Within hybrid DFT (HSE06), LiO3RaY [Cmcm, #63] is found to have a calculated energy band gap of 4.60 eV.

Within DFT (r2SCAN), Ta2Ga3Al3 [P-4m2] is found to have a cell volume per atom of 15.6 Å³/atom.

Within r2SCAN+U, Ba3Mn2O9Sc [P-3m1, #164] is found to have a reflectivity at 450 nm of 18 %, a reflectivity at 550 nm of 22 %, a reflectivity at 633 nm of 24 % and a reflectivity at 650 nm of 24 %.

ordered EuI1.5Br0.5 [P3m1, #156] was studied in r2SCAN+rVV10, where its total magnetic moment per atom equals 2.33 μ_B/atom.